Computed values

| Compound | Symmetry | Case | Theory | Remark | Work function Φ [eV] | expt. |
|---|---|---|---|---|---|---|
| HgIn4Te2Se | P2/m | (001) surface, ending in 2 In over TeSe | r2SCAN+rVV10 | - | 4.28 | - |
| Ag2Te3S(0 0 1) surface | Cc | terminated by a half layer of Te over Ag | r2SCAN+rVV10 | - | 4.66 | - |
| cubic Laves phase HfFe2(1 0 0) surface | - | terminated by Hf over 2 Fe | r2SCAN meta-GGA | - | 3.48 | - |
| hexagonal Laves phase ReBe2(10-11) surface | - | terminated by a half layer of Re over 2 Be | r2SCAN meta-GGA | - | 4.64 | - |
| LaCoAsN(1 0 1) surface | P4/nmm | terminated by AsN over Co | r2SCAN meta-GGA | - | 4.56 | - |
| strontium copper silver arsenide (Sr2CuAgAs2) | P-6m2 | (0001) facet, terminated by a half layer of Sr over CuAs | r2SCAN meta-GGA | The ionisation energy lies outside the usual range, so it may be wrong | 1.75 | - |
| intermetallic ZrGa(1 0 3) surface | I4_1/amd | terminated by Zr over Zr and 2 Ga | r2SCAN meta-GGA | - | 3.86 | - |
| barium iridium oxide (Ba6IrO2) | C2/c | (3 1 0) facet, terminated by a half layer of Ba over Ba, Ba, Ir, Ir and Ba | r2SCAN+rVV10 | - | 2.45 | - |
| Ti7MoN8 | Fm-3m | (110) surface, ending in half a plane of Ti4N4 over Ti3MoN4 | r2SCAN meta-GGA | - | 3.60 | - |
| intermetallic VMnNiPt(1 1 1) surface | Pmmm | terminated by VMnNiPt over VMnNiPt | r2SCAN meta-GGA | - | 4.75 | - |
| CrB2 (chromium diboride) | P6_3/mmc | (0001) facet, terminated by Cr over B | r2SCAN meta-GGA | - | 4.56 | CrB2 (hexagonal, P6/mmm): work function 3.4 eV |
| Sb2AsSe | Cm | (001) surface, ending in Se over Sb | r2SCAN+rVV10 | - | 4.43 | - |